r2SCAN+rVV10 predicts that a randomly substituted solid solution of Hf<sub>0.111</sub>Zr<sub>0.889</sub>Se<sub>2</sub> (space group P-3m1) has a volume of 26 Å³ per atom. HSE06 on a learned potential's paths predicts that Ca diffusion via vacancies in CaNb<sub>2</sub>O<sub>4</sub> (space group Pbcm) (ion charge: 2, path: the easiest) has a migration barrier of 0.68 eV. PBE0 predicts that B on Al's site next to S on N's site in wurtzite AlN (space group P63mc) has a binding energy (positive if they attract) (B_Al(0) + S_N(+1) → B_Al–S_N(+1)) of 1.10 eV. r2SCAN+rVV10 gives TaPtTe<sub>5</sub> (space group Cmcm) a layer spacing in the crystal of 6.80 Å and a shortest contact between layers of 4.01 Å.